{"compound": "Ba6BiAl(BO3)6", "space_group": "R-3, no. 148", "method": "G₀W₀@r2SCAN", "calculated G₀W₀ quasiparticle band gap [eV]": 5.93}